Simulation summary

rVV10 predicts that HfZrSe₂Te₂ [P3̄m1, No. 164] (under biaxial strain of -1% in the (0001) plane) (remark: without LO-TO splitting) has a highest zone-center phonon of 218 cm⁻¹.